DFT results

DFT (r2SCAN) predicts that ScIr2Ga (P4/mmm) has a field gradient Vzz (Sc) of -1.28 ×10²¹ V/m², a field gradient's asymmetry (Sc) of 0.00, a quadrupole coupling size (Sc) of 6.83 MHz, a highest NQR line (Sc) of 1.46 MHz, a field gradient Vzz (Ga) of 2.26 ×10²¹ V/m² and a field gradient's asymmetry (Ga) of 0.00.

r2SCAN+U+rVV10 gives TlCo2SnCl8 (R-3) a field gradient Vzz (Sn) of -0.73 ×10²¹ V/m² and a field gradient's asymmetry (Sn) of 0.00.

DFT (r2SCAN) predicts that Ba2CePoO6 (R-3) has a field gradient Vzz (Ba) of 7.89 ×10²¹ V/m², a field gradient's asymmetry (Ba) of 0.00, a quadrupole coupling size (Ba) of 45.0 MHz, a highest NQR line (Ba) of 22.5 MHz, a field gradient Vzz (Ce) of 5.77 ×10²¹ V/m² and a field gradient's asymmetry (Ce) of 0.00.

r2SCAN+U predicts that KTi8O16 (P-1) has a field gradient Vzz (K) of -0.40 ×10²¹ V/m², a field gradient's asymmetry (K) of 0.94, a quadrupole coupling size (K) of 0.581 MHz and a highest NQR line (K) of 0.331 MHz.

r2SCAN+U predicts that BaPuO3 (Pnma) has a field gradient Vzz (Ba) of -7.11 ×10²¹ V/m², a field gradient's asymmetry (Ba) of 0.46, a quadrupole coupling size (Ba) of 40.6 MHz and a highest NQR line (Ba) of 21.0 MHz.

DFT (r2SCAN) predicts that Y2RhGeSi (C2/m) has a field gradient Vzz (Si) of 2.45 ×10²¹ V/m² and a field gradient's asymmetry (Si) of 0.28.

DFT (r2SCAN) predicts that Ba2Re6S11 (R-3c) has a field gradient Vzz (Ba) of -5.36 ×10²¹ V/m², a field gradient's asymmetry (Ba) of 0.00, a quadrupole coupling size (Ba) of 30.6 MHz, a highest NQR line (Ba) of 15.3 MHz, a field gradient Vzz (Re) of 9.68 ×10²¹ V/m² and a field gradient's asymmetry (Re) of 0.64.

DFT (r2SCAN) predicts that Ga5Bi (Cmmm) has a field gradient Vzz (Bi) of -10.7 ×10²¹ V/m², a field gradient's asymmetry (Bi) of 0.86, a quadrupole coupling size (Bi) of 110 MHz and a highest NQR line (Bi) of 17.1 MHz.